Simulation summary

With GGA-PBEsol, we obtain for PtSnTe (Pca21) an elastic Debye temperature θ$_D$ of 268.0 K.